DFT results

Within GGA-PBE, GdPd2Si in Pnma, orthorhombic is found to have a bulk modulus K of 121 GPa. Within r²SCAN+U, Ca4VO5 in R-3m, rhombohedral is found to have a heat of formation of -3.0 eV per atom. LiSrBi in Pnma, orthorhombic was studied in HSE, where its calculated electronic band gap equals 1.1 eV. Nd2PdGe6 in Amm2, orthorhombic was studied in r²SCAN, where its volume per atom equals 21 Å3/atom. Sr2TeS in R-3m, rhombohedral was studied in r²SCAN, where its heat of formation equals -2.2 eV per atom. NiMoF6 in R-3, rhombohedral was studied in r²SCAN+U, where its calculated electronic band gap equals 1.9 eV. Within GGA-PBE, Cs3AuSe2 in R-3c, rhombohedral is found to have a volume per atom of 46 Å3/atom. Within r²SCAN, NaLa2TaO6 in P2_1/c, monoclinic is found to have a net magnetization of 0.0 Bohr magnetons per atom.